Simulation summary

Zr<sub>2</sub>Cu<sub>2</sub>GeSiSb<sub>2</sub> (#115), neutral Zr-on-Ge antisite, 32 atoms/cell by vdW-DF-cx -> D(E) averaged from about 0.4 eV below to about 0.4 eV above E<sub>F</sub> 0.393 states/eV per atom